reactant complex of the gas-phase ligand exchange MoO2(acac)2 + AlH3 → MoH(O)2(acac) + AlH2(acac), singlet; acac: acetylacetonate by ωB97X-V → Al-O distance (bond that the reaction forms) 3.37 Å, Al-O Mayer bond order (bond that the reaction forms) 0.00
gas-phase reaction Al(CH3CH(CH3)O)(CH3)2 + B(OH)(OSiH3)2 → Al(OB(OSiH3)2)(CH3)2 + CH3CH(CH3)OH, second reactant: a molecular model of boron's hydroxyl; surface modeled: silica by ωB97X-D3(BJ) (remark: the new group bends back onto the metal, which a surface may not allow) → Al-O distance (new bond in the first product) 1.73 Å, Al-O Mayer bond order (new bond in the first product) 1.00, Hirshfeld charge on the Al in the first product 0.57 e
gaseous AlOI⁻, doublet, anion of: iodooxoaluminium by ωB97X-D3(BJ) → Al-O distance 1.631 Å, Al-I distance 2.631 Å, I-Al-O angle 126 degrees
the transition state of the gas-phase ligand exchange Ni(acac)2 + AlH3 → NiH(acac) + AlH2(acac), triplet path, step 2 of 2; acac: acetylacetonate by ωB97X-D3(BJ) → Al-O distance (bond that the reaction forms) 1.79 Å, Al-O Mayer bond order (bond that the reaction forms) 0.93
intermediate (IM) on the aqueous-phase pathway for Al–O bond breaking by HCl in the AlF₂(H₂O)-OAl(OH)₂(H₂O) cluster model of Al₂O₃, 3 further explicit waters, etchant at 1 mol/L, its parts already together, a path on which the metal first binds the new group; at this point: with the bond whole and a new group other than water on the metal by B3LYP-D4/C-PCM → Al-O distance (bond to the leaving group) 1.928 Å, Al-Cl distance (new bond) 2.392 Å, angle between the new bond and the bond to the leaving group 85 degrees
the second intermediate in the aqueous cleavage of the Al-O bond of Al(OH)2(H2O)-OSi(OH)3 (a cluster model of a silicate of Al) by two HF, 3 further explicit waters, etchant at 1 mol/L, its parts already together, a path on which the metal first binds the new group; at this point: with the bond whole and a new group other than water on the metal by B3LYP-D4/C-PCM → Al-O distance (bond to the leaving group) 1.819 Å
gaseous AlOF, name: fluorooxoaluminium by ωB97X-D3(BJ) → Al-O distance 1.592 Å, Al-F distance 1.635 Å, F-Al-O angle 180 degrees
transition state of the gas-phase ligand exchange Co(acac)2 + AlH3 → CoH(acac) + AlH2(acac), quartet path, step 2 of 2; acac: acetylacetonate by ωB97X-D3(BJ) → Al-O distance (bond that the reaction forms) 1.81 Å, Al-O Mayer bond order (bond that the reaction forms) 0.93
gas-phase reaction Al(CH3)3 + Si(OCH3)(OSiH3)3 → Al(OSi(OSiH3)3)(CH3)2 + C2H6, second reactant: a molecular model of a methoxy group; surface modeled: silica by ωB97X-D3(BJ) (remark: the new group bends back onto the metal, which a surface may not allow) → Al-O distance (new bond in the first product) 1.73 Å, Al-O Mayer bond order (new bond in the first product) 1.01, Hirshfeld charge on the Al in the first product 0.56 e
gaseous Al(OH) by PBE0-D3(BJ) → Al-O distance (centre to ligand) 1.678 Å, intrinsic atomic orbital charge on the central Al 0.51 e, Bader charge on the central Al 0.89 e
gas-phase reaction Al(CH3CH(CH3)O)(CH3)2 + Si(NH2)(OSiH3)3 → Al(NHSi(OSiH3)3)(CH3)2 + CH3CH(CH3)OH, second reactant: a molecular model of an amino group on oxide; surface modeled: silicon oxynitride by ωB97X-D3(BJ) → Al-O distance (reacting bond in the first reactant) 1.70 Å, Al-O Mayer bond order (reacting bond in the first reactant) 1.14, Hirshfeld charge on the Al in the first reactant 0.61 e, H-N distance (reacting bond in the second reactant) 1.01 Å, H-N Mayer bond order (reacting bond in the second reactant) 0.93